Calculations on TaNbPt (Fmmm) with r2SCAN-L yield a density of states within about 0.2 eV of the Fermi level of 0.851 states/eV per atom. With MVS, we obtain for AlRhCu2Ni2 (Imm2) (remark: doubtful: the average over energy may be far from the value at the Fermi level itself, and can even change the other way) a density of states within about 0.2 eV of the Fermi level of 0.779 states/eV per atom. With LAK, we obtain for HfV2C2 (Immm) a density of states within about 0.2 eV of the Fermi level of 0.333 states/eV per atom. With DFT (LDA), we obtain for Sc2TaCo (Imm2) (+1% biaxial strain in the (010) plane) a density of states within about 0.2 eV of the Fermi level of 1.026 states/eV per atom and a mean Fermi velocity of 2.378 10⁵ m/s. With optB88-vdW, we obtain for S (#166) (P = 1.5 GPa) a density of states within about 0.2 eV of the Fermi level of 0.328 states/eV per atom and a mean Fermi velocity of 8.201 10⁵ m/s. With DFT (r2SCAN), we obtain for Ni2PtCo3 (#156) a density of states within about 0.2 eV of the Fermi level of 0.893 states/eV per atom, a spin polarisation near the Fermi level of -68.91 % and a largest spin moment on one atom of 1.959 μB. With DFT (r2SCAN), we obtain for AgZnIn2 (R-3m) (+1.2% biaxial strain in the (0001) plane) a density of states within about 0.2 eV of the Fermi level of 0.315 states/eV per atom, an energy relative to the unstrained cell of 1.345 meV/atom and a mean in-plane stress, positive in tension of 0.779 GPa. Calculations on NiPtMoMn (#47) (cell parameters taken from VMoPtNi) with MS-PBEl (remark: doubtful) yield a density of states within about 0.2 eV of the Fermi level of 0.707 states/eV per atom, a mean Fermi velocity of 2.640 10⁵ m/s, a spin polarisation near the Fermi level of -24.85 % and a largest spin moment on one atom of 2.834 μB.